DFT results

Sr2GeO4 in Fddd by HSE → calculated band gap 5.24 eV